Calculated properties

r²SCAN+rVV10 run on HfO2(001) (monoclinic, fluorinated, bridging F: 7.6 nm⁻²), C atom (bonded to H, 2 C and Hf; one of 5 alike) of intact adsorbed HfCp(NMe2)3, coverage 0.95 per nm² (remark: one of several forms of this termination; the surface is metastable, as it has a lower form) finished: carbon–hydrogen bond length = 1.07 Å, C-C bond length (min) = 1.40 Å, d_max(C–C) = 1.41 Å, carbon–hafnium bond length = 2.65 Å, height h above the top non-H atom of the adsorbate-free slab = 2.9 Å
r²SCAN+rVV10 run on adsorbate-free Rh(111), C atom (bonded to 3 H and Pt; one of 2 alike) of intact adsorbed Pt(MeCp)Me3, coverage 1.01 per nm² (remark: partly dissociated, with a bond stretched by over 18%) finished: carbon–hydrogen bond length = 1.09 Å, carbon–platinum bond length = 2.09 Å, height h above the top non-H atom of the adsorbate-free slab = 3.9 Å
r²SCAN+rVV10 run on β-Si3N4(0001) termination carrying 6.0 NH2 + 6.0 NH per nm², C atom (in a molecule with no bond to the surface; bonded to 3 H and C) of intact adsorbed Si(nPr)(OMe)3, coverage 0.67 per nm² finished: carbon–hydrogen bond length = 1.09 Å, interatomic distance between bonded C atoms = 1.52 Å, height h above the top non-H atom of the adsorbate-free slab = 2.7 Å
r²SCAN+rVV10 run on pristine hexagonal La2O3(0001), C atom (bonded to H, 2 C and Hf; one of 5 alike) of intact adsorbed HfCp(NMe2)3, coverage 0.83 per nm² finished: carbon–hydrogen bond length = 1.08 Å, C-C bond length (min) = 1.40 Å, d_max(C–C) = 1.42 Å, carbon–hafnium bond length = 2.63 Å, height h above the top non-H atom of the adsorbate-free slab = 4.9 Å
r²SCAN+rVV10 run on monoclinic ZrO2(-111) hydroxylated to 4.5 bridged OH groups/nm², C atom (bonded to H, 2 C and Ru; one of 5 alike) of intact adsorbed RuCpEt(CO)2, coverage 0.75 per nm² finished: carbon–hydrogen bond length = 1.08 Å, C-C bond length (min) = 1.42 Å, d_max(C–C) = 1.43 Å, carbon–ruthenium bond length = 2.27 Å, height h above the top non-H atom of the adsorbate-free slab = 4.0 Å
r²SCAN+rVV10 run on Si(100)-(2×1), with one Cl on each dimer atom, C atom (in C13H17HfO; bonded to 3 H and C; one of 2 alike) of reacted Hf(MeCp)2Me(OMe) (split into C13H17ClHfO (with Cl from the slab, with no bond to the surface) and CH3 (on Si)), coverage 0.42 per nm² (remark: other products may be lower) finished: carbon–hydrogen bond length = 1.09 Å, interatomic distance between bonded C atoms = 1.49 Å, height h above the top non-H atom of the adsorbate-free slab = 4.7 Å
r²SCAN+rVV10 run on a-Al2O3 (7.2 OH/nm²), C atom (bonded to 3 H and C) of intact adsorbed BuPO3H2, coverage 0.45 per nm² (remark: one small patch, and a learned potential made the glass; the surface is metastable, as it has a lower form) finished: carbon–hydrogen bond length = 1.09 Å, interatomic distance between bonded C atoms = 1.52 Å, height h above the top non-H atom of the adsorbate-free slab = 0.8 Å
r²SCAN+rVV10 run on dimerized (100) surface of Si0.5Ge0.5 with (2×1) periodicity and one hydrogen atom adsorbed on each dimer atom, C atom (in C2H2; bonded to H and C, and to Si of the surface) of reacted C2H2 (inserted into a surface Ge-Si bond), coverage 0.82 per nm² (remark: one random arrangement of the alloy; other products may be lower) finished: carbon–hydrogen bond length = 1.09 Å, interatomic distance between bonded C atoms = 1.34 Å, interatomic distance of the C-Si bond (adsorbate to substrate) = 1.87 Å, height h above the top non-H atom of the adsorbate-free slab = 1.5 Å
r²SCAN+rVV10 run on 0.25 ML O(fcc)/Ir(111)-(2×2), C atom (in C7H9Ru; bonded to H, 2 C and Ru; one of 4 alike) of the adsorbed product of the step Ru(EtCp)2 → Ru(EtCp)* + EtCp*, coverage 0.98 per nm² (remark: the product may have lower forms) finished: carbon–hydrogen bond length = 1.08 Å, interatomic distance between bonded C atoms = 1.43 Å, carbon–ruthenium bond length = 2.20 Å, height h above the top non-H atom of the adsorbate-free slab = 2.5 Å
r²SCAN+rVV10 run on amorphous SiO2 with surface densities of 2.1 OSi(CH3)3 and 2.1 OH per nm², C atom (in C2H4O; bonded to H, O and C, and to C of the surface) of reacted MeCHO (turned into C3H7O (with CH3 from the slab, on Si)), coverage 0.69 per nm² (remark: one small patch, and a learned potential made the glass; the surface is metastable, as it has a lower form; other products may be lower) finished: carbon–hydrogen bond length = 1.10 Å, carbon–oxygen bond length = 1.44 Å, interatomic distance between bonded C atoms = 1.52 Å, C–C bond length to the surface = 1.52 Å, height h above the top non-H atom of the adsorbate-free slab = 0.5 Å
r²SCAN+rVV10 run on adsorbate-free W(110), C atom (in C4H10O2P; bonded to 3 H and C) of reacted BuPO3H2 (split into C4H10O2P (on W) and OH (on W)), coverage 0.67 per nm² (remark: other products may be lower) finished: carbon–hydrogen bond length = 1.09 Å, interatomic distance between bonded C atoms = 1.52 Å, height h above the top non-H atom of the adsorbate-free slab = 3.8 Å
r²SCAN+rVV10 run on clean diamond(100)-(2×1) surface with symmetric dimers, surface C atom (bonded to H and 3 C; 0.1 Å above the adsorbate-free surface's top heavy atom) beside reacted MeOH (split into CH3O (on C) and H (on C)), coverage 0.99 per nm² (remark: other products may be lower) finished: carbon–hydrogen bond length = 1.09 Å, C-C bond length (min) = 1.53 Å, d_max(C–C) = 1.63 Å
r²SCAN+rVV10 run on pristine Cu2O(111), C atom (bonded to 3 H and Si; one of 2 alike) of intact adsorbed SiMe2(NMe2)2, coverage 0.81 per nm² (remark: another termination may be more stable; the surface is metastable, as it has a lower form) finished: carbon–hydrogen bond length = 1.09 Å, carbon–silicon bond length = 1.85 Å, height h above the top non-H atom of the adsorbate-free slab = 2.9 Å
r²SCAN+rVV10 run on bare Al(111), C atom (bonded to 3 H and C; one of 4 alike) of intact adsorbed Hf(NEtMe)4, coverage 0.69 per nm² finished: carbon–hydrogen bond length = 1.09 Å, interatomic distance between bonded C atoms = 1.52 Å, height h above the top non-H atom of the adsorbate-free slab = 4.2 Å
r²SCAN+rVV10 run on bare TiN(100), C atom (in C2H5Zn; bonded to 2 H, C and Zn) of the adsorbed product of the step ZnEt2 → ZnEt* + Et*, coverage 0.86 per nm² (remark: the product may have lower forms) finished: carbon–hydrogen bond length = 1.10 Å, interatomic distance between bonded C atoms = 1.53 Å, carbon–zinc bond length = 2.02 Å, height h above the top non-H atom of the adsorbate-free slab = 2.7 Å
r²SCAN+rVV10 run on adsorbate-free Cu(111), C atom (in C5H5Co; bonded to H, 2 C and Co; one of 5 alike) of the adsorbed product of the step Co(C5H5)(CO)* → Co(C5H5)* + CO* (earlier: CoCp(CO)2 dissociates at its bond to CO), coverage 1.14 per nm² (remark: may be in another magnetic state; the product may have lower forms) finished: carbon–hydrogen bond length = 1.08 Å, C-C bond length (min) = 1.42 Å, d_max(C–C) = 1.43 Å, carbon–cobalt bond length = 2.11 Å, height h above the top non-H atom of the adsorbate-free slab = 3.5 Å